{"formula": "Pd2Ag2Al", "sg": "I4/mmm", "case": "(110)-oriented surface, d_slab = 8.2 Å", "xc": "r2SCAN+SOC", "surface energy γ [J/m2]": 1.3}
{"formula": "Pt3AuZn4", "sg": "P4/mmm", "case": "(110)-oriented surface, d_slab = 4.0 Å", "xc": "DFT (PBEsol)", "surface energy γ [J/m2]": 1.7}
{"formula": "Sc2S", "sg": "P4/nmm", "case": "(110) surface, 10.2 Å film", "xc": "SevenNet-l3i5 (machine-learned potential)", "surface energy γ [J/m2]": 0.7}
{"formula": "NaSrAs", "sg": "F-43m", "case": "(110) surface, 7.6 Å film", "xc": "optB88-vdW", "remark": "doubtful: it includes the strain energy of another functional's geometry", "surface energy γ [J/m2]": 0.6}
{"formula": "CdSnSb2", "sg": "I-42d", "case": "(110)-oriented surface, d_slab = 18.4 Å", "xc": "PET-MAD-S 1.6 (machine-learned potential)", "surface energy γ [J/m2]": 0.5}
{"formula": "Ti2GaSi3", "sg": "Amm2", "case": "(010)-oriented surface, d_slab = 5.3 Å", "xc": "PET-OMAD-S (machine-learned potential)", "surface energy γ [J/m2]": 2.1}
{"formula": "MoPd5", "sg": "Cmmm", "case": "(010) surface, 17.4 Å film", "xc": "MS-B86bl", "remark": "doubtful: it includes the strain energy of another functional's geometry", "surface energy γ [J/m2]": 1.5}
{"formula": "SrVCoP2", "sg": "I-4m2", "case": "(100)-oriented surface, d_slab = 3.8 Å", "xc": "PBEsol+SOC", "surface energy γ [J/m2]": 1.5}